Task: estimate the r2SCAN result for the (11$\bar{2}$0) facet of ordered Mg$_{0.5}$Zn$_{0.5}$O in R3m, rhombohedral (9.8 Å thick film) (remark: doubtful: it includes the strain energy of another functional's geometry).
Answer: surface energy 1.30 J/m2

Q: What does MACE-MPA-0 (machine-learned potential) give for a neutral Al-on-As antisite (site 1 of 2) in Al4As2PSb in Pm (32-atom cell, from the pure elements)?
A: The formation energy is 2.47 eV.

Task: estimate the PBEsol+D3(BJ) result for the (100) surface of HInO2 in Pmn21 (9.9 Å film) (remark: doubtful: it includes the strain energy of another functional's geometry).
Answer: surface energy 1.53 J/m2

Task: estimate the PBE result for AgCdSb in F-43m.
Answer: lattice constant a 6.684 Å

Q: What does HSE06 give for a neutral Al vacancy in Ga2AlAs3 in P3m1 (54-atom cell) (remark: doubtful)?
A: The net spin moment of the cell is 3 μB.

Q: What does r2SCAN+D3(BJ) give for the neutral sulfur vacancy (V$_{S}$) (next to 3 Ti) in TiSnS$_{2}$Te$_{2}$ in P3m1, trigonal (supercell of 24 atoms)?
A: The mean outward shift of the defect site's first shell of neighbours is 0.408 Å and the largest shift of a host atom is 0.415 Å.

Task: estimate the LDA result for MgCo2O4 in Cmcm.
Answer: formation energy -1.75 eV/atom

Q: What does PBE give for pyrite-type CuS$_{2}$?
A: The density of states within about 0.4 eV of the Fermi level is 0.503 states/eV per atom.

Task: estimate the PBE result for Hf substituting for Na in NaAlGe in P4/nmm (25% Hf).
Answer: density of states within about 0.4 eV of the Fermi level 0.441 states/eV per atom

Q: What does PBE give for the (11$\bar{2}$0) facet of Co$_{3}$Ge$_{2}$ in P$\bar{6}$m2, hexagonal (3.9 Å thick film)?
A: The magnetic moment is 0.70 μB/atom.

Task: estimate the PBEsol result for the (110) facet of chalcopyrite In$_{0.5}$Ga$_{0.5}$P (6.0 Å thick film).
Answer: surface energy 0.81 J/m2

Q: What does r2SCAN+D3(BJ) give for a sheet of BiSbTe$_{3}$ in C2/m, monoclinic (2-layer stack)?
A: The ionization potential is 4.89 eV.